Calculated properties

Formula & Symmetry & Case & Method & B$_0$ [GPa] & experiment \\
\hline
SrV$_2$O$_6$ & C2/c & - & r2SCAN meta-GGA & 29 & - \\
Na$_2$AuAs & Cmcm & - & r2SCAN+rVV10 & 36 & - \\
Zn$_2$Al$_2$S$_5$ & R$\bar{3}$m & - & r2SCAN+rVV10 & 47 & - \\
Tl$_2$CdO$_2$ & P$\bar{3}$m1 & - & r2SCAN+rVV10 & 45 & - \\
NaB6 & Pm-3m & - & DFT (PBE) & 134 & - \\
orthorhombic FeS$_2$ & - & non-spin-polarized & r2SCAN meta-GGA & 155 & FeS2 (marcasite, Pnnm): bulk modulus = 146.5 GPa (298 K, DAC XRD compression) \\
MnPt$_5$P & P4/mmm & - & r2SCAN meta-GGA & 227 & - \\
YMgSi & P$\bar{6}$2m & - & r2SCAN meta-GGA & 72 & - \\